Calculated properties

| Formula | Case | Method | Remark | Total EI cross section (50 eV) [Å²] | Total EI cross section (70 eV) [Å²] | Total EI cross section (100 eV) [Å²] | Total EI cross section (200 eV) [Å²] | Total EI cross section (500 eV) [Å²] | Total EI cross section (1000 eV) [Å²] |
|---|---|---|---|---|---|---|---|---|---|
| gaseous Bi(SiH3) | name: (silyl)bismuth | binary-encounter-Bethe (BEB) theory on Hartree-Fock orbitals with an ωB97M-V threshold | not checked against measurements | 10.5 | 10.1 | 9.00 | 6.34 | 3.40 | 1.98 |
| gaseous TiF2(NH3) | name: amminedifluorotitanium | binary-encounter-Bethe (BEB) theory on Hartree-Fock orbitals with an ωB97M-V threshold | not checked against measurements; Hartree-Fock's electronic state may differ from DFT's | 6.90 | 7.86 | 8.21 | 7.27 | 4.68 | 2.94 |
| gaseous MoCpF2 | name: (cyclopentadienyl)difluoromolybdenum | binary-encounter-Bethe (BEB) theory on Hartree-Fock orbitals with an ωB97M-V threshold | not checked against measurements; Hartree-Fock's electronic state may differ from DFT's; a ground state's spin is unsure | 14.5 | 15.9 | 16.1 | 13.5 | 8.29 | 5.13 |
| gaseous SiEt(OMe)2 | name: ethyldimethoxosilicon | binary-encounter-Bethe (BEB) theory on Hartree-Fock orbitals with an ωB97M-V threshold | not checked against measurements | 15.5 | 16.7 | 16.5 | 13.3 | 7.92 | 4.82 |
| gaseous BiMe | name: methylbismuth | binary-encounter-Bethe (BEB) theory on Hartree-Fock orbitals with an ωB97M-V threshold | not checked against measurements | 8.89 | 8.65 | 7.85 | 5.67 | 3.11 | 1.83 |
| gaseous SiPhCl2 | name: dichloro(phenyl)silicon | binary-encounter-Bethe (BEB) theory on Hartree-Fock orbitals with an ωB97M-V threshold | not checked against measurements | 19.8 | 20.8 | 20.1 | 15.7 | 9.12 | 5.50 |
| gaseous Zr(NMe2) | name: (dimethylamido)zirconium | binary-encounter-Bethe (BEB) theory on Hartree-Fock orbitals with an ωB97M-V threshold | not checked against measurements; Hartree-Fock's electronic state may differ from DFT's; a ground state's spin is unsure | 13.7 | 13.8 | 13.0 | 9.99 | 5.75 | 3.46 |
| gaseous GaH(OH2) | name: aquahydridogallium | binary-encounter-Bethe (BEB) theory on Hartree-Fock orbitals with an ωB97M-V threshold | not checked against measurements | 6.41 | 6.56 | 6.29 | 5.05 | 3.14 | 1.99 |
| gaseous GaMe(dmae) | name: (2-dimethylaminoethoxo)(methyl)gallium | binary-encounter-Bethe (BEB) theory on Hartree-Fock orbitals with an ωB97M-V threshold | not checked against measurements | 18.1 | 19.5 | 19.2 | 15.7 | 9.50 | 5.87 |
| gaseous TiMe | name: methyltitanium | binary-encounter-Bethe (BEB) theory on Hartree-Fock orbitals with an ωB97M-V threshold | not checked against measurements; Hartree-Fock's electronic state may differ from DFT's | 8.03 | 8.03 | 7.55 | 5.81 | 3.38 | 2.05 |
| gaseous Ag(PH3) | name: (phosphine)silver | binary-encounter-Bethe (BEB) theory on Hartree-Fock orbitals with an ωB97M-V threshold | not checked against measurements; Hartree-Fock's electronic state may differ from DFT's | 9.93 | 10.1 | 9.67 | 7.67 | 4.58 | 2.81 |
| gaseous CH2NH2 | name: aminomethyl radical | binary-encounter-Bethe (BEB) theory on Hartree-Fock orbitals with an ωB97M-V threshold | not checked against measurements | 5.16 | 5.49 | 5.36 | 4.28 | 2.52 | 1.53 |
| gaseous Bi(NMe2)2 | name: bis(dimethylamido)bismuth | binary-encounter-Bethe (BEB) theory on Hartree-Fock orbitals with an ωB97M-V threshold | not checked against measurements | 19.5 | 20.4 | 19.6 | 15.3 | 8.87 | 5.34 |
| gaseous Rh(EtCp)(CO) | name: carbonyl(ethylcyclopentadienyl)rhodium | binary-encounter-Bethe (BEB) theory on Hartree-Fock orbitals with an ωB97M-V threshold | not checked against measurements; Hartree-Fock's electronic state may differ from DFT's; a ground state's spin is unsure | 22.3 | 23.9 | 23.6 | 19.1 | 11.5 | 7.00 |
| gaseous nacnac | name: the neutral radical of the N,N'-dimethyl-2,4-pentanediiminato ligand | binary-encounter-Bethe (BEB) theory on Hartree-Fock orbitals with an ωB97M-V threshold | not checked against measurements | 18.9 | 20.3 | 20.0 | 16.1 | 9.51 | 5.78 |
| gaseous Si(NMe2)3(OiPr) | name: tris(dimethylamino)(isopropoxy)silane | binary-encounter-Bethe (BEB) theory on Hartree-Fock orbitals with an ωB97M-V threshold | not checked against measurements | 32.1 | 34.6 | 34.0 | 27.3 | 16.1 | 9.81 |
| gaseous RhCp(CNMe) | name: (cyclopentadienyl)(methyl isocyanide)rhodium | binary-encounter-Bethe (BEB) theory on Hartree-Fock orbitals with an ωB97M-V threshold | not checked against measurements; Hartree-Fock's electronic state may differ from DFT's; a ground state's spin is unsure | 22.1 | 23.4 | 22.8 | 18.3 | 10.9 | 6.62 |
| gaseous W(NtBu)2(NMe2)2 | name: bis(tert-butylimido)bis(dimethylamido)tungsten (BTBMW) | binary-encounter-Bethe (BEB) theory on Hartree-Fock orbitals with an ωB97M-V threshold | not checked against measurements; Hartree-Fock's electronic state may differ from DFT's | 41.8 | 44.7 | 43.8 | 35.0 | 20.6 | 12.5 |
| gaseous MgBr | name: magnesium monobromide | binary-encounter-Bethe (BEB) theory on Hartree-Fock orbitals with an ωB97M-V threshold | not checked against measurements | 7.92 | 7.59 | 6.80 | 4.81 | 2.59 | 1.52 |
| gaseous B(OH2) | name: aquaboron | binary-encounter-Bethe (BEB) theory on Hartree-Fock orbitals with an ωB97M-V threshold | not checked against measurements | 5.32 | 5.37 | 5.06 | 3.90 | 2.26 | 1.37 |
| gaseous AlEt | name: ethylaluminium | binary-encounter-Bethe (BEB) theory on Hartree-Fock orbitals with an ωB97M-V threshold | not checked against measurements | 9.69 | 9.69 | 9.00 | 6.71 | 3.76 | 2.23 |
| gaseous Bi(NMe2)3 | name: tris(dimethylamido)bismuth | binary-encounter-Bethe (BEB) theory on Hartree-Fock orbitals with an ωB97M-V threshold | not checked against measurements | 27.1 | 28.6 | 27.7 | 21.7 | 12.7 | 7.64 |
| gaseous SiEt(NMe2) | name: (dimethylamido)(ethyl)silicon | binary-encounter-Bethe (BEB) theory on Hartree-Fock orbitals with an ωB97M-V threshold | not checked against measurements | 16.1 | 16.8 | 16.2 | 12.6 | 7.27 | 4.38 |
| gaseous La(iPrCp)3 | name: tris(isopropylcyclopentadienyl)lanthanum | binary-encounter-Bethe (BEB) theory on Hartree-Fock orbitals with an ωB97M-V threshold | not checked against measurements; its ionization threshold is unsure; Hartree-Fock's electronic state may differ from DFT's | 56.9 | 60.2 | 58.5 | 46.2 | 26.9 | 16.3 |
| gaseous MgH | name: magnesium monohydride | binary-encounter-Bethe (BEB) theory on Hartree-Fock orbitals with an ωB97M-V threshold | not checked against measurements | 4.64 | 4.21 | 3.60 | 2.40 | 1.23 | 0.709 |
| gaseous GaMe(NEt2) | name: (diethylamido)(methyl)gallium | binary-encounter-Bethe (BEB) theory on Hartree-Fock orbitals with an ωB97M-V threshold | not checked against measurements | 17.9 | 19.0 | 18.5 | 14.8 | 8.86 | 5.45 |
| gaseous Mo(EtCp)2H | name: bis(ethylcyclopentadienyl)hydridomolybdenum | binary-encounter-Bethe (BEB) theory on Hartree-Fock orbitals with an ωB97M-V threshold | not checked against measurements; Hartree-Fock's electronic state may differ from DFT's | 36.1 | 38.1 | 36.9 | 29.2 | 17.0 | 10.3 |
| gaseous Mo(NH2)2 | name: diamidomolybdenum | binary-encounter-Bethe (BEB) theory on Hartree-Fock orbitals with an ωB97M-V threshold | not checked against measurements; Hartree-Fock's electronic state may differ from DFT's | 10.2 | 10.7 | 10.4 | 8.33 | 4.94 | 3.00 |
| gaseous ZrMe3 | name: trimethylzirconium | binary-encounter-Bethe (BEB) theory on Hartree-Fock orbitals with an ωB97M-V threshold | not checked against measurements; Hartree-Fock's electronic state may differ from DFT's | 14.3 | 14.7 | 14.1 | 10.9 | 6.26 | 3.77 |
| gaseous InHI | name: hydridoiodoindium | binary-encounter-Bethe (BEB) theory on Hartree-Fock orbitals with an ωB97M-V threshold | not checked against measurements | 10.1 | 9.99 | 9.25 | 7.00 | 4.06 | 2.47 |
| gaseous Ta(NtBu)(NH2) | name: amido(tert-butylimido)tantalum | binary-encounter-Bethe (BEB) theory on Hartree-Fock orbitals with an ωB97M-V threshold | not checked against measurements; Hartree-Fock's electronic state may differ from DFT's | 20.1 | 20.9 | 20.2 | 15.8 | 9.24 | 5.59 |
| gaseous LaS | name: lanthanum monosulfide | binary-encounter-Bethe (BEB) theory on Hartree-Fock orbitals with an ωB97M-V threshold | not checked against measurements; Hartree-Fock's electronic state may differ from DFT's | 12.6 | 12.0 | 10.7 | 7.61 | 4.13 | 2.43 |